{"formula": "Cu4CoTa3O12", "sg": "R3", "xc": "r2SCAN+U", "highest magnetic moment on any atom [μB]": 2.61, "spontaneous magnetization [T]": 0.00, "energy of the lowest non-ferromagnetic order relative to the ferromagnetic state [meV per magnetic atom]": -2}
{"formula": "Zr6N7 (02-21) surface", "sg": "R-3", "xc": "r²SCAN", "specific surface energy [J/m²]": 1.6}